First-principles data

| formula | space group | system | functional | remark | vacancy–solute binding energy, positive for attraction [eV] |
|---|---|---|---|---|---|
| RuTi | Pm3̄m | vacancy-mediated Ge diffusion, substitutional on the Ru site, paired with V_Ru | PBEsol on r²SCAN geometries | not checked against measurements | 0.23 |
| Ni₃Si (trinickel silicide) | Pm3̄m | vacancy-mediated La diffusion, substitutional on the Ni site, paired with V_Ni | PBEsol on r²SCAN geometries | not checked against measurements; the host rearranges differently round the pair and the lone vacancy; in the lowest pair an atom of Si has filled the Ni vacancy and left its own site empty | 2.33 |
| Ni₂Al₃ | P3̄m1 | vacancy-mediated In diffusion, substitutional on the Al site, paired with V_Al | r2SCAN | not checked against measurements; the host rearranges differently round the pair and the lone vacancy; in the lowest pair an atom of Ni has filled the Al vacancy and left its own site empty | 0.42 |
| TaB₂ (tantalum diboride) | P6/mmm | vacancy-mediated Ge diffusion, substitutional on the Ta site, paired with V_Ta | r2SCAN | not checked against measurements; the ideal crystal is unstable in this method | 0.21 |